Simulation summary

low-density a-InGaZnO$_{4}$ (ρ = 5.53 g/cm³), In atom (bonded to 5 O; 3.82 Å from the defect) at an O vacancy (charge +2; the missing O was bonded to 2 In and 2 Ga; nearest metals In at 2.3 Å, Ga at 2.5 Å, In at 2.6 Å, Ga at 3.0 Å and Ga at 3.3 Å) / HSE06 on r²SCAN geometries (remark: such values missed their lab check, which had only other elements; a learned potential made the glass) / ¹¹⁵In quadrupolar coupling constant C_Q: -263 MHz
platinum (space group Fm-3m), freestanding (100) thin film (t = 2.94 nm), 15 monolayers, 300 K, transport along [011] / RPBE on rescaled PBEsol geometries (remark: not checked against measurements) / Sharvin conductance per unit width: 62.7 G₀/nm / conductance per unit cross-section in the ballistic limit: 1.62 ×10¹⁵ S/m² / (G$_{bal}$/A)/(G$_{bal}$/A)_bulk: 0.807 / σ/σ$_{bulk}$ (same constant τ): 0.632
pair of neutral Cr atoms in vacuum, lowest electronic state found, relative to the separated-atom limit / scalar-relativistic ωB97M-V (remark: not checked against measurements) / energy relative to the separated atoms at R = 1.1 Å: 25.87 eV / energy relative to the separated atoms at R = 1.2 Å: 13.43 eV / energy relative to the separated atoms at R = 1.3 Å: 6.864 eV / energy relative to the separated atoms at R = 1.4 Å: 3.632 eV / energy relative to the separated atoms at R = 1.5 Å: 1.951 eV / energy relative to the separated atoms at R = 1.6 Å: 1.062 eV
Br⁺ + Fe + 2e⁻ channel in the electron ionization of gas-phase FeBr / CCSD(T)//ωB97X-D3(BJ) (remark: not checked against measurements; includes a large, rough spin-orbit shift; a ground state's spin is unsure) / thermochemical threshold E$_{th}$(0 K): 14.50 eV